First-principles data

| compound | system | theory | d(B–N) of the new bond in the product [Å] | d(H–O) of the new bond in the product [Å] |
|---|---|---|---|---|
| OH-terminated α-cristobalite SiO2(101) with 4.9 OH nm⁻² as single silanols | reaction O-BEt2* + NH3 → O-BEt(NH2)* + C2H6 (co-reactant's ligand exchange; following O-H* + BEt3 → O-BEt2* + C2H6; the grafted B is bonded to one O of the surface), 1.63 nm² surface cell | r2SCAN+rVV10 | 1.42 | 0.98 |